DFT results

According to r2SCAN, LiFe$_4$N$_4$ (space group I4/m, No. 87) has a modulus of elasticity in shear of 34 GPa and a modulus of elasticity of 92 GPa.

According to r2SCAN, NaCa$_6$NiGe$_2$O$_{12}$ (space group R32, No. 155) has a V/N of 11.8 A^3/atom.

According to r2SCAN, the Sr$_3$Tc$_4$O$_{12}$ (10$\bar{1}$4) surface (space group R$\bar{3}$m, No. 166) has a surface energy per unit area of 1.18 J m⁻².

According to r2SCAN+rVV10, VPt2Sb3 (space group P-6m2) has an enthalpy of formation of -0.28 eV atom⁻¹.

According to r2SCAN+rVV10, CuPI$_5$ (space group Pnnm, No. 58) has an enthalpy of formation of -0.10 eV atom⁻¹.

At the r2SCAN level, Y$_4$ZrSi (space group C2/m, No. 12) shows a computed band gap of 0.00 eV.

At the r2SCAN level, BeB$_2$C$_2$ (space group Cc, No. 9) shows a modulus of elasticity in shear of 144 GPa and a modulus of elasticity of 343 GPa.

According to r2SCAN+rVV10, RuPtP4 (space group P21) has a bulk modulus B$_0$ of 188 GPa.

According to r2SCAN+rVV10, MgSb$_4$Te$_4$ (space group R$\bar{3}$m, No. 166) has a V/N of 31.9 A^3/atom.

At the r2SCAN+rVV10 level, NiSi$_2$S$_5$ (space group C2/m, No. 12) shows an enthalpy of formation of -0.64 eV atom⁻¹.

At the r2SCAN+rVV10 level, NiCoMnMo$_4$B$_7$N$_7$S$_8$Cl$_6$ (space group P$\bar{3}$, No. 147) shows a density of 3.54 g/cm³, a signed distance to the hull of all other phases (positive above) of 34 meV atom⁻¹ and a cohesive energy of 5.42 eV atom⁻¹.

According to r2SCAN, GaTa$_3$N$_6$ (space group C2, No. 5) has a density of 9.27 g/cm³, a signed distance to the hull of all other phases (positive above) of 71 meV atom⁻¹ and a cohesive energy of 6.62 eV atom⁻¹.

According to r2SCAN+rVV10, Mg$_3$WP$_4$ (space group P$\bar{1}$, No. 2) has a magnetic moment of 0.00 μB/atom.

According to r2SCAN, CoGa$_4$Al (space group I4/mcm, No. 140) has a V/N of 15.3 A^3/atom.

According to r2SCAN, FeCo$_3$Ni$_3$B$_3$ (space group P6$_3$mc, No. 186) has a density of 8.08 g/cm³, a signed distance to the hull of all other phases (positive above) of 76 meV atom⁻¹, a cohesive energy of 5.32 eV atom⁻¹ and a Fermi-level density of states of 0.46 per eV per atom.

At the GLLB-SC level, Si$_6$B$_7$P$_7$H$_{36}$ (space group C2, No. 5) shows a computed difference between the direct and fundamental band gaps (GLLB-SC) of 0.01 eV.